Calculated properties

1. an intermediate of the gas-phase ligand exchange Ti(CH3)Cl3 + AlH(CH3)2 → TiH(CH3)Cl2 + Al(CH3)2Cl, singlet, with both the old and the new bonds: PW6B95-D3(BJ)//ωB97X-D3(BJ) (remark: not checked against measurements) enthalpy at 298 K relative to the separated reactants -92.4 kJ/mol
2. the reactant complex of the gas-phase protolysis Sn(CH3O)2Cl2 + CH3OH → Sn(CH3O)3Cl + HCl, singlet: PW6B95-D3(BJ)//ωB97X-D3(BJ) (remark: not checked against measurements) enthalpy at 298 K relative to the separated reactants -52.6 kJ/mol
3. intermediate of the gas-phase ligand exchange YCp3 + AlCl3 → YCp2Cl + AlCpCl2, 2S+1 = 1, both reactant-side and product-side bonds present: PBE0-D3(BJ)//ωB97X-D3(BJ) (remark: not checked against measurements) enthalpy at 298 K relative to the separated reactants -134.1 kJ/mol
4. precursor complex for gas-phase protolysis, RuOF$_4$ + HN(CH$_3$)$_2$ → RuO(N(CH$_3$)$_2$)F$_3$ + HF, total electron spin 0: r2SCAN-D4//ωB97X-D3(BJ) (remark: not checked against measurements) enthalpy at 298 K relative to the separated reactants -134.3 kJ/mol
5. intermediate of the gas-phase ligand exchange Ni(CH2CHCH2)2 + SiH3N(CH3)2 → Ni(CH2CHCH2)(N(CH3)2) + SiH3CH2CHCH2, 2S+1 = 1, both reactant-side and product-side bonds present: PBE0-D3(BJ)//ωB97X-D3(BJ) (remark: not checked against measurements) enthalpy at 298 K relative to the separated reactants 57.3 kJ/mol
6. reactant complex of the gas-phase oxidative addition NbCp(CO)3 + HI → NbHCpI(CO)3, total electron spin 0: ωB97M-V//ωB97X-D3(BJ) (remark: not checked against measurements) enthalpy at 298 K relative to the separated reactants -70.8 kJ/mol
7. product complex of the gas-phase ligand exchange Ta((CH3)3CN)(N(CH3)2)3 + Al(CH3)2Cl → Ta((CH3)3CN)(N(CH3)2)2Cl + Al(N(CH3)2)(CH3)2, total electron spin 0: PBE0-D3(BJ)//ωB97X-D3(BJ) (remark: not checked against measurements) enthalpy at 298 K relative to the separated reactants -192.2 kJ/mol
8. intermediate of the gas-phase silylation Ir(hfac)(CO)2 + Si2H6 → Ir(SiH3)(CO)2 + SiH3OC(CF3)(CHC(CF3)(O)), singlet, whose only reacting bonds are the old Ir-O and the new Ir-Si; hfac: hexafluoroacetylacetonate: r2SCAN-D4//ωB97X-D3(BJ) (remark: not checked against measurements) enthalpy at 298 K relative to the separated reactants -66.6 kJ/mol
9. the product complex of the gas-phase silylation Co(acac)2 + Si2H6 → Co(SiH3)(acac) + SiH3OC(CH3)(CHC(CH3)(O)), quartet; acac: acetylacetonate: PW6B95-D3(BJ)//ωB97X-D3(BJ) (remark: not checked against measurements) enthalpy at 298 K relative to the separated reactants 43.8 kJ/mol
10. initial complex of SiH$_2$Br$_2$ with AlH$_3$ on the gas-phase ligand-exchange pathway to SiH$_3$Br + AlH$_2$Br, total electron spin 0: ωB97M-V//ωB97X-D3(BJ) (remark: not checked against measurements) enthalpy at 298 K relative to the separated reactants -33.4 kJ/mol
11. initial complex of Sc(CH$_3$)$_2$Br with Al(CH$_3$)$_3$ on the gas-phase ligand-exchange pathway to Sc(CH$_3$)$_3$ + Al(CH$_3$)$_2$Br, total electron spin 0: PW6B95-D3(BJ)//ωB97X-D3(BJ) (remark: not checked against measurements) enthalpy at 298 K relative to the separated reactants -174.3 kJ/mol
12. the product complex of the gas-phase ligand exchange Hf(CH3O)4 + Zn(C2H5)2 → Hf(C2H5)(CH3O)3 + Zn(C2H5)(CH3O), singlet: PW6B95-D3(BJ)//ωB97X-D3(BJ) (remark: not checked against measurements) enthalpy at 298 K relative to the separated reactants -51.3 kJ/mol